{"compound": "SrCdAsF", "space_group": "P4/nmm", "method": "HSE06 hybrid DFT", "calculated least direct gap [eV]": 1.63, "calculated band gap with spin-orbit coupling [eV]": 1.55}
{"compound": "CsAg3Se2", "space_group": "P-3m1", "method": "HSE06 hybrid DFT", "calculated least direct gap [eV]": 3.05, "calculated band gap with spin-orbit coupling [eV]": 2.56}
{"compound": "Cu2VO5", "space_group": "Pnnm", "method": "HSE06 hybrid DFT", "calculated least direct gap [eV]": 1.63}
{"compound": "FrGdZnTe3", "space_group": "Cmcm", "method": "HSE06 hybrid DFT", "calculated least direct gap [eV]": 2.11, "calculated band gap with spin-orbit coupling [eV]": 1.88}
{"compound": "Cs3AcU2Te6", "space_group": "C2/m", "method": "HSE06 hybrid DFT", "calculated least direct gap [eV]": 1.35}
{"compound": "C4H10CoKN2O7", "space_group": "P2/c", "method": "HSE06 hybrid DFT", "calculated least direct gap [eV]": 5.22, "calculated band gap with spin-orbit coupling [eV]": 5.20}
{"compound": "C16H10", "space_group": "P21/c", "method": "HSE06 hybrid DFT", "calculated least direct gap [eV]": 2.99, "calculated band gap with spin-orbit coupling [eV]": 2.96}
{"compound": "K3PoF", "space_group": "Pm-3m", "method": "HSE06 hybrid DFT", "calculated least direct gap [eV]": 2.74, "calculated band gap with spin-orbit coupling [eV]": 2.07, "calculated least direct gap with spin-orbit coupling [eV]": 2.07}
{"compound": "C9H7CrNO3", "space_group": "P-1", "method": "HSE06 hybrid DFT", "calculated least direct gap [eV]": 4.08, "calculated band gap with spin-orbit coupling [eV]": 4.05}
{"compound": "C10H9I3N2", "space_group": "P-1", "method": "r²SCAN+rVV10", "calculated least direct gap [eV]": 1.64, "calculated band gap with spin-orbit coupling [eV]": 1.43}
{"compound": "Tl3La2US6", "space_group": "C2/m", "method": "HSE06 hybrid DFT", "calculated least direct gap [eV]": 1.54}
{"compound": "CsAuS", "space_group": "Cmcm", "method": "HSE06 hybrid DFT", "calculated least direct gap [eV]": 2.97, "calculated band gap with spin-orbit coupling [eV]": 2.58, "calculated least direct gap with spin-orbit coupling [eV]": 2.82}
{"compound": "CaBiBS4", "space_group": "C2/m", "method": "HSE06 hybrid DFT", "calculated least direct gap [eV]": 2.56, "calculated band gap with spin-orbit coupling [eV]": 2.39, "calculated least direct gap with spin-orbit coupling [eV]": 2.47}
{"compound": "LiCrZrS4", "space_group": "Imma", "method": "HSE06 hybrid DFT", "calculated least direct gap [eV]": 1.91}
{"compound": "CaCuPdF6", "space_group": "P42nm", "method": "HSE06 hybrid DFT", "calculated least direct gap [eV]": 3.59}
{"compound": "Na2Sr2MoO6", "space_group": "C2/m", "method": "HSE06 hybrid DFT", "calculated least direct gap [eV]": 4.02, "calculated band gap with spin-orbit coupling [eV]": 4.02}
{"compound": "Na2ScReO6", "space_group": "R-3", "method": "HSE06 hybrid DFT", "calculated least direct gap [eV]": 2.92, "calculated band gap with spin-orbit coupling [eV]": 2.85, "calculated least direct gap with spin-orbit coupling [eV]": 2.85}
{"compound": "C7H14ClN10NdO6", "space_group": "P-1", "method": "HSE06 hybrid DFT", "remark": "4f levels left out", "calculated least direct gap [eV]": 5.36}
{"compound": "GdIrI6", "space_group": "C2", "method": "HSE06 hybrid DFT", "calculated least direct gap [eV]": 2.65, "calculated band gap with spin-orbit coupling [eV]": 2.38}
{"compound": "calcium indium sulfide (CaIn2S4)", "space_group": "P4_122", "measured": "CaIn2S4 (Fd-3m): band gap = 1.98 eV", "method": "r2SCAN meta-GGA", "calculated least direct gap [eV]": 1.43}
{"compound": "Ce3AlS6", "space_group": "Cmc21", "method": "HSE06 hybrid DFT", "calculated least direct gap [eV]": 2.75}
{"compound": "InAl2Cl8", "space_group": "C2/m", "method": "HSE06 hybrid DFT", "calculated least direct gap [eV]": 1.21}
{"compound": "AlB12H12", "space_group": "P-1", "method": "r²SCAN+rVV10", "calculated least direct gap [eV]": 1.76}
{"compound": "MnPtHfO6", "space_group": "P4_2nm", "method": "HSE06 hybrid DFT", "calculated least direct gap [eV]": 2.42, "calculated band gap with spin-orbit coupling [eV]": 2.15}
{"compound": "CdO", "space_group": "Pm-3n", "measured": "CdO (Fm-3m): smallest direct gap = 2.3 eV (approximate), optical gap = 2.1 eV (mostly optical gaps, may exceed electronic gap)", "method": "HSE06 hybrid DFT", "calculated least direct gap [eV]": 1.56, "calculated band gap with spin-orbit coupling [eV]": 1.54}
{"compound": "Mg2Cr3TiS8", "space_group": "R-3m", "method": "r2SCAN meta-GGA", "calculated least direct gap [eV]": 0.46}
{"compound": "CeBr3Cl", "space_group": "Imma", "method": "HSE06 hybrid DFT", "calculated least direct gap [eV]": 1.96, "calculated band gap with spin-orbit coupling [eV]": 1.83, "calculated least direct gap with spin-orbit coupling [eV]": 1.83}
{"compound": "C3H8AgN5O2", "space_group": "P2_1", "method": "r²SCAN+rVV10", "calculated least direct gap [eV]": 2.32}
{"compound": "Rb2Pa2NpSe6", "space_group": "C2/m", "method": "HSE06 hybrid DFT", "calculated least direct gap [eV]": 0.37}
{"compound": "C6H4O4N2·2H2O", "space_group": "P-1", "method": "HSE06 hybrid DFT", "calculated least direct gap [eV]": 3.98, "calculated band gap with spin-orbit coupling [eV]": 3.91}
{"compound": "Rb2Cu2USe4", "space_group": "C2/m", "method": "HSE06 hybrid DFT", "calculated least direct gap [eV]": 1.73}
{"compound": "PtI2Cl2", "space_group": "Cmmm", "method": "r²SCAN+rVV10", "calculated least direct gap [eV]": 0.59, "calculated band gap with spin-orbit coupling [eV]": 0.52}